Formula; Space group; System; Functional; Remark; Surface energy [J/m^2]
Ta5W4Cu; P4/mmm, No. 123; (101) slab, slab thickness = 12.6 Å; HSE06; doubtful: it includes the strain energy of another functional's geometry; 3.42
Pt2PdSn6; P-3m1, No. 164; (10-10) slab, slab thickness = 7.9 Å; HSE06; doubtful: it includes the strain energy of another functional's geometry; 0.79
Fe7Co; I4/mmm, No. 139; (100) slab, slab thickness = 9.9 Å; r2SCAN; -; 2.58
CaNbO3; Pnma; (100) surface, 5.6 Å film; PBEsol; -; 1.29
ZrCd3; Pm-3m; (111) surface, 15.0 Å film; SevenNet-0 (machine-learned potential); -; 0.79
SrPt2InSb; P21/m; (010) surface, 9.0 Å film; HSE12s+SOC; doubtful: it includes the strain energy of another functional's geometry; 0.81
MnPd3Al4; P4/mmm, No. 123; (110) slab, slab thickness = 6.3 Å; MACE-MPA-0 (machine-learned potential); -; 1.26
Ti4In; Immm, No. 71; (010) slab, slab thickness = 7.8 Å; LDA; doubtful: it includes the strain energy of another functional's geometry; 2.12
HfZrCuSi4; Cmcm; (001) surface, 9.1 Å film; PBEsol; -; 2.03
Ta2Mo; I4/mmm, No. 139; (110) slab, slab thickness = 4.5 Å; SevenNet-l3i5 (machine-learned potential); -; 1.92
Mg3Sc4Ru; P4/mmm, No. 123; (110) slab, slab thickness = 4.5 Å; HSE06; doubtful: it includes the strain energy of another functional's geometry; 1.22
Pb3SSeTe; C2/m; (100) surface, 13.0 Å film; PBEsol; -; 0.35